Simulation summary

| Crystal | Symmetry | Case | Theory | Remark | Formation energy [eV] |
|---|---|---|---|---|---|
| ordered Ge<sub>1.5</sub>Si<sub>1.5</sub>N<sub>4</sub> | R3, No. 146 | V<sub>Ge</sub><sup>0</sup>, 28-atom supercell, referenced to the pure elements | PBE | doubtful: it includes the strain energy of another functional's geometry | 7.26 |
| ordered TiSi<sub>0.5</sub>Ge<sub>0.5</sub> | P2/m, No. 10 | V<sub>Ti</sub><sup>0</sup>, 24-atom supercell, referenced to the pure elements | r2SCAN | doubtful: it includes the strain energy of another functional's geometry | 2.01 |
| stannite CuZn<sub>2</sub>InSe<sub>4</sub> | - | V<sub>Cu</sub><sup>0</sup>, 32-atom supercell, referenced to the pure elements | PBEsol | - | 0.70 |
| ScYSi<sub>2</sub>O<sub>7</sub> | C2, No. 5 | Li<sub>i</sub><sup>0</sup>, 33-atom supercell, referenced to the pure elements | PBE | - | 1.36 |
| Se | P3<sub>1</sub>21, No. 152 | Cu<sub>i</sub><sup>0</sup>, 27-atom supercell, referenced to the pure elements | r2SCAN+D3(BJ) | doubtful: it includes the strain energy of another functional's geometry | 1.59 |
| CoNiSi | F-43m, No. 216 | Si<sub>Co</sub><sup>0</sup>, 24-atom supercell, referenced to the pure elements | PET-OMat-S (machine-learned potential) | - | -1.36 |
| AgBiS<sub>2</sub> | R-3m, No. 166 | V<sub>Bi</sub><sup>0</sup>, 28-atom supercell, referenced to the pure elements | PET-OMat-S (machine-learned potential) | - | 1.66 |
| KFe<sub>2</sub>As<sub>2</sub> | I4/mmm, No. 139 | V<sub>As</sub><sup>0</sup>, 25-atom supercell, referenced to the pure elements | SevenNet-0 (machine-learned potential) | - | 3.06 |